Computed values

ScPt2Zn [Fm-3m] was studied in r²SCAN, where its formation energy equals -1.0 eV/atom.
Ba2Cu2Te [R-3m] was studied in r²SCAN, where its formation energy equals -0.7 eV/atom.